When LuLaIr6B4 in P6/mmm (under uniaxial strain of +3% in the [0001] direction) is calculated with DFT-PBE, the volume is 14.0 Å³/atom.
When K4MoPtF12 in R-3m is calculated with hybrid DFT (HSE06), the largest spin moment on one atom is 1.109 μB.
We ran DFT-PBEsol on TiCoBi in F-43m and found that its lowest optical phonon at the zone centre (negative if imaginary) is 208.1 cm⁻¹.
When ordered AlP0.5As0.5 in R3m (under uniaxial strain of -1% in the [1-100] direction) is calculated with PET-OMat-S (machine-learned potential), the volume is 22.0 Å³/atom.
We ran DFT (LDA) on ordered NiS0.5Se0.5 in P4mm (remark: doubtful: it relaxed to a cell whose proportions differ from the given one's by over 8%) and found that its lowest optical phonon at the zone centre (negative if imaginary) is 157.1 cm⁻¹.
We ran PW91 on BaHfN2 in R3m (+2.4% (0001) biaxial strain) and found that its energy relative to the unstrained cell is 11.76 meV/atom and its mean in-plane stress, positive in tension is 3.971 GPa.
When Ti4SiN3 in P63/mmc is calculated with DFT-PBEsol, the volume is 10.7 Å³/atom.
We ran GLLB-SC on TiGeO4 in Pmmm and found that its calculated smallest direct gap is 3.189 eV.
We ran DFT-PBEsol on CoTi in Pm-3m and found that its volume is 12.7 Å³/atom.
We ran PET-OMAD-S (machine-learned potential) on GeSi7C8 in Pm and found that its bulk modulus is 209 GPa.
When TaSi7C8 in R3m is calculated with DFT-PBE, the lattice constant a is 3.127 Å, the lattice constant c is 62.28 Å, the density is 4.475 g/cm³, the mean distance to the nearest neighbour is 1.913 Å, the shortest distance from C to its first shell of neighbours is 1.892 Å and the longest distance from C to its first shell of neighbours is 2.043 Å.
When GeSi3O8 in C2 is calculated with DFT-PBE, the volume is 15.2 Å³/atom.
When LaPd2Ge2 in I4/mmm is calculated with DFT-PBEsol, the density of states within about 0.2 eV of the Fermi level is 0.561 states/eV per atom.
When BaCu2O2 in I41/amd (-4.5% equibiaxial strain in (100), other strain components zero) is calculated with DFT (r2SCAN), the hole mass (harmonic mean over directions) is 0.701 m_e, the energy relative to the unstrained cell is 51.38 meV/atom and the mean in-plane stress, positive in tension is -12.24 GPa.
We ran BLYP on NiAuCo2In2 in P3m1 and found that its volume is 16.0 Å³/atom.
When AgCl in F-43m (uniaxially strained by +3% along [110], zero transverse strain) is calculated with HSE06@PBE, the calculated band gap is 2.77 eV. Experiment gives unstrained AgCl (NaCl-type, Fm-3m) a band gap of 3.25 eV (single crystal, indirect, optical absorption).
We ran non-SCC DFTB (tight binding) on alpha-quartz SiO2 in P3221 (-3% biaxial strain in the (0001) plane, other dimensions held) and found that its lowest optical phonon at the zone centre (negative if imaginary) is 124.5 cm⁻¹.
We ran HSE06@PBE on In3P2As in Cm (-3% (001) biaxial strain) and found that its calculated band gap is 0.94 eV.
When InB2P3 in R3 (+2% equibiaxial strain in (11-20), other strain components zero) is calculated with DFT-PBE, the mean distance to the nearest neighbour is 2.087 Å, the shortest distance from P to its first shell of neighbours is 1.918 Å and the longest distance from P to its first shell of neighbours is 2.649 Å.
When a two-dimensional (2D) nanosheet of GaSe (under an in-plane biaxial strain of +4%) is calculated with DFT-PBEsol, the mean distance to the nearest neighbour is 2.479 Å, the height between the outermost atoms is 4.669 Å, the shortest distance from Ga to its first shell of neighbours is 2.447 Å and the longest distance from Ga to its first shell of neighbours is 2.512 Å.
We ran DFT-PBE on MoIrO6 in P4/mmm (at 20 GPa) and found that its lattice constant a is 3.693 Å, its lattice constant c is 7.399 Å, its density is 6.320 g/cm³, its mean distance to the nearest neighbour is 1.844 Å, its shortest distance from Mo to its first shell of neighbours is 1.840 Å and its longest distance from Mo to its first shell of neighbours is 1.847 Å.
We ran DFT-PBE on a sheet of ReMoTe4 and found that its density of states within about 0.2 eV of the Fermi level is 0.359 states/eV per atom.
When Pb2HfTiO6 in Fm-3m (under uniaxial strain of +1.2% in the [110] direction) is calculated with DFT-PBEsol, the energy relative to the unstrained cell is 0.508 meV/atom and the uniaxial stress, positive in tension is 1.521 GPa.
When GdRuSn in Pnma is calculated with PBE+U, the lattice constant a is 7.480 Å, the lattice constant b is 4.800 Å and the lattice constant c is 7.420 Å.
We ran PET-OMat-S (machine-learned potential) on BaCaCd4Sb4 in P2/m and found that its volume is 31.7 Å³/atom.
When SnPbS2 in P4/mmm is calculated with vdW-DF-C09, the volume is 25.4 Å³/atom.
We ran MACE-MPA-0 (machine-learned potential) on a sheet of InSbS3 (on the lattice of InSbSe3) and found that its lowest optical phonon at the zone centre (negative if imaginary) is -36.99 cm⁻¹.
When ZrCrN2 in P-6m2 is calculated with PET-OMat-S (machine-learned potential) (remark: not the ground state), the formation energy is -0.98 eV/atom.
When Pd in Fm-3m is calculated with DFT-PBE, the density of states within about 0.2 eV of the Fermi level is 2.246 states/eV per atom, the mean Fermi velocity is 2.748 10⁵ m/s, the shear modulus (Hill average) is 42.81 GPa, the Young's modulus (Hill average) is 118.4 GPa, the elastic constant C11 is 200.7 GPa and the elastic constant C12 is 153.0 GPa. When Pd (Fm-3m) is measured, the shear modulus is 43 GPa (polycrystal, coarse-grained, fully dense), the Young's modulus is 117 GPa (fcc), the C11 is 226.2 GPa (280 K) and the C12 is 176.04 GPa (single crystal, 300 K).
When SiSeI2 in C2/m is calculated with rSCAN (remark: doubtful: it includes the strain energy of another functional's geometry), the formation energy is -0.03 eV/atom.
We ran SevenNet-0 (machine-learned potential) on ordered HgSe0.5Te0.5 in P3m1 (under uniaxial strain of +3% in the [11-20] direction) and found that its volume is 34.1 Å³/atom.
We ran DFT-PBEsol on α-Si3N4 in P31c and found that its formation energy is -1.26 eV/atom. In experiments on it, the formation enthalpy is -828.9 kJ/mol (α).